Relaxed structures from a DFT study of Ge on Zr's site next to interstitial F in ZrO2 (P21/c)

They can include metastable forms, forms that only their symmetry keeps from distorting, and reference structures, such as a clean host or a free molecule. Many lattices were held, and may come from another functional. Learned potentials proposed many of the starting structures, and made any amorphous part.

A supercell with the defect (1 F, 1 Ge, 96 O and 47 Zr atoms, net moment 1 μB), relaxed in HSE06:
145
Lattice="-4.2917 -10.4497 -5.2508 4.2917 -10.4497 5.2508 -11.1685 5.2249 5.2802" pbc="T T T"
Zr -3.361 -10.273 -3.707
O -4.931 -9.113 -2.772
O -4.502 -6.568 -2.465
O -4.509 -11.793 -2.417
O -2.59 -4.299 -1.862
O -2.619 -14.783 -1.824
O -2.604 -9.556 -1.824
O -7.739 -9.494 -1.848
Zr -6.066 -10.668 -1.473
Zr -6.043 -5.429 -1.494
Zr -3.809 -13.297 -1.06
Zr -3.8 -8.068 -1.085
Zr -8.951 -8.045 -1.084
O -2.095 -17.454 -0.815
O -2.103 -12.168 -0.764
O -2.099 -6.937 -0.76
O -7.272 -12.131 -0.731
O -12.473 -6.905 -0.748
O -7.263 -6.894 -0.746
O -0.251 -19.856 -0.229
O -0.249 -14.462 -0.128
O -5.37 -14.432 -0.093
O -10.528 -9.159 -0.117
O -5.362 -9.163 -0.103
O -0.189 -9.232 -0.122
O -10.542 -3.953 -0.104
O -0.242 -3.978 -0.106
O -5.336 -3.922 -0.149
O -10.101 -6.489 0.133
O -4.936 -11.725 0.175
O -4.929 -6.481 0.169
O -3.016 -3.508 0.749
O -3.039 -13.983 0.812
O -3.013 -8.754 0.794
O -8.188 -8.73 0.795
O -13.413 -3.529 0.789
O -8.192 -3.518 0.787
Zr -1.367 -18.084 1.127
Zr -6.495 -12.842 1.135
Zr -1.357 -12.832 1.136
Zr -11.649 -7.616 1.107
Zr -1.308 -7.643 1.127
Zr -11.674 -2.4 1.118
Zr -6.488 -2.382 1.113
Zr -6.506 -7.572 1.158
Zr -1.329 -2.394 1.206
Zr 1.051 -10.306 1.44
Zr -4.251 -15.467 1.543
Zr 0.902 -15.488 1.516
Zr -9.393 -10.23 1.525
Zr -9.409 -4.987 1.54
Zr -4.229 -4.982 1.537
Zr 0.909 -5.008 1.53
Zr -4.245 0.201 1.545
Zr -4.257 -10.206 1.552
O -2.541 -16.619 1.849
O -2.577 -11.354 1.85
O -7.698 -11.368 1.863
O -12.832 -6.144 1.893
O -7.708 -6.096 1.877
O -2.525 -6.148 1.858
O -7.699 -0.894 1.854
O -2.567 -0.942 1.943
O -5.806 -14.339 2.525
O -0.626 -14.331 2.493
O -10.988 -9.1 2.513
O -5.825 -9.092 2.537
O -0.492 -9.141 2.502
O -10.986 -3.87 2.519
O -5.796 -3.87 2.498
O -0.64 -3.901 2.54
O -5.794 1.346 2.503
O -5.361 -17.01 2.754
O -5.372 -11.783 2.793
O -0.3 -11.785 2.774
O -10.509 -11.717 2.791
O -10.502 -6.57 2.773
O -0.195 -6.594 2.765
O -5.38 -6.536 2.823
O -10.529 -1.306 2.786
O -5.361 -1.327 2.763
O 1.935 -9.745 3.284
O -8.613 -14.768 3.422
O -3.461 -14.765 3.411
O -8.647 -9.575 3.383
O -3.461 -9.495 3.404
O -8.648 -4.271 3.408
O -3.429 -4.283 3.388
O -8.642 0.933 3.44
Zr -6.936 -15.905 3.74
Zr -1.79 -10.669 3.74
Zr -1.758 -5.469 3.739
Zr -6.94 -0.199 3.732
Zr -12.095 -10.695 3.756
Zr -6.94 -10.672 3.759
Zr -12.064 -5.462 3.767
Zr -7.002 -5.416 3.836
Zr -12.092 -0.229 3.774
Zr -9.84 -13.3 4.127
Zr 0.537 -13.236 4.116
Zr -9.898 -8.142 4.128
Zr 0.514 -8.116 4.127
Zr -4.662 -2.831 4.144
Zr -4.68 -13.284 4.172
Zr -4.706 -8.034 4.19
Zr -9.838 -2.798 4.178
Zr -9.893 2.423 4.226
O -8.047 -7.175 4.319
O -8.146 -12.17 4.479
O -2.984 -12.141 4.486
O -2.982 -6.905 4.504
O -8.125 -1.693 4.461
O 2.234 -11.998 4.642
O -1.066 -9.18 5.112
O -6.193 -3.925 5.107
O -6.256 -9.181 5.177
O -10.972 -11.81 5.422
O -5.818 -11.721 5.414
O -0.629 -11.717 5.393
O -10.926 -6.562 5.402
O -0.595 -6.542 5.369
O -10.952 -1.278 5.416
O -5.787 -1.253 5.382
O -5.757 -6.558 5.507
O -10.879 3.833 5.565
O -8.194 -5.65 5.709
O -9.022 -8.905 5.932
O -3.879 -8.773 6.036
O 1.298 -8.837 5.962
O -3.878 -3.553 6.028
O -9.06 1.69 6.048
O -9.124 -3.381 6.113
Zr -7.443 -7.623 6.347
Zr -2.208 -7.615 6.361
Zr -7.347 -2.35 6.368
Zr -5.114 -10.201 6.811
Zr -5.134 -4.956 6.794
O -8.577 -11.392 7.146
O -3.45 -6.177 7.149
O -8.547 -0.869 7.113
F -9.145 -6.968 7.477
O -6.546 -3.715 7.685
O -6.646 -8.997 7.789
O -6.67 -6.344 8.178
Ge -7.873 -5.482 9.262
